DFT results

Task: estimate the r2SCAN result for a Ga atom (bonded to 4 O; 3.47 Å from the defect) at an O vacancy holding one H (charge +1; as H on metal; the missing O was bonded to 3 In and 1 Ga; nearest metals In at 2.2 Å, Ga at 2.3 Å, In at 2.3 Å, In at 2.7 Å and Ga at 3.6 Å) in amorphous InGaZnO4 (remark: not checked against measurements; a learned potential made the glass; without the cell's charged background, about 0.2 eV higher per unit of positive charge; with the core hole its sign may differ).
Answer: initial-state chemical shift of the Ga 1s binding energy from its mean in the defect-free film -0.35 eV and Ga 1s binding energy shift without final-state effects, relative to the same atom in the absence of the defect -0.09 eV

Task: estimate the transition-state theory on HSE06-D3(BJ)//r2SCAN+rVV10 with a CCSD(T) cluster correction result for the etch step (*O)SiF3 + NH3(g) → *OH + SiF3(NH2)(g) (NH3 breaking the last Si-O back bond; once the site has reacted with 2 HF) on amorphous SiO2 with a surface OH density of 4.1 nm⁻² (initial coordination shell of the reacting Si: 3 F at 1.56, 1.57 and 1.57 Å plus 1 O at 1.60 Å, scissile bond 1.60 Å, supercell area 1.45 nm²) (remark: r2SCAN+rVV10 missed its lab check on barriers; a higher saddle may lie on the way; one patch of a glass that a learned potential made; one site of one small amorphous model; the surface is metastable, as it has a lower form).
Answer: log₁₀ of the barrier-crossing rate (s⁻¹ per free site) from the gas phase at 250 °C and 1 Torr -8.0, log₁₀ of the barrier-crossing rate (s⁻¹ per free site) from the gas phase at 600 °C and 1 Torr -4.1, log10 of the rate constant in s⁻¹ for reaction from the adsorbed state at 25 °C -15.9, log10 of the rate constant in s⁻¹ for reaction from the adsorbed state at 250 °C -3.4 and log10 of the rate constant in s⁻¹ for reaction from the adsorbed state at 600 °C 3.2

Task: estimate the PBEsol at r2SCAN's lattice result for a substitutional Si impurity at the Hf site in monoclinic hafnium oxide (defect charge 0, C1 point symmetry).
Answer: average distance between the defect Si atom and 3 neighboring O atoms 1.688 Å

Task: estimate the rev-vdW-DF2 result for the reaction Mo(CH2CHCH2)Cp(CO)2* → Mo(CH2CHCH)Cp(CO)2* + H* on Mo(110) (remark: this method missed its lab check; it probably has a faster way to split).
Answer: forward activation barrier from the adsorbed reactant 0.79 eV and saddle-point energy with respect to the gaseous reactant -4.38 eV

Task: estimate the r2SCAN on HSE06 geometries result for Re on a lattice site in silicon (Si) (charge +1, spin 1, about Td symmetry, nucleus: Si with 4 Si at 2.35 to 2.36 Å, 4.54 Å from the atom with the most spin, mean of 12 alike).
Answer: integrated spin magnetization in the atom's Voronoi volume 0.002 electrons

Task: estimate the RPBE//rev-vdW-DF2 result for the reaction Ru(Cp)* → Ru* + (Cp)* on Ru(0001) (remark: DFT didn't follow the whole path).
Answer: forward activation barrier from the adsorbed reactant 1.57 eV

Q: What does ωB97M-V//r2SCAN+rVV10 give for the reaction O-H* + CoCp(CO)2 → O-Co(CO)2* + CpH (CoCp(CO)2 = dicarbonyl(cyclopentadienyl)cobalt) on amorphous Al2O3 with 7.2 OH/nm² (simulation cell cross-section 1.11 nm²) (remark: r2SCAN+rVV10 missed its lab check on barriers; one patch of a glass that a learned potential made; the slab has a lower form)?
A: The energy of the transition state with respect to the separated reactants is 0.88 eV.

Q: What does PW6B95-D3(BJ)//ωB97X-D3(BJ) give for an intermediate minimum on the potential energy surface for the gas-phase ligand exchange AlH(CH3)2 + Al(C2H5)3 → Al(C2H5)(CH3)2 + AlH(C2H5)2 (singlet, both breaking and forming bonds present) (remark: not checked against measurements)?
A: The relative enthalpy at 298 K (vs. separated reactants) is -125.0 kJ/mol.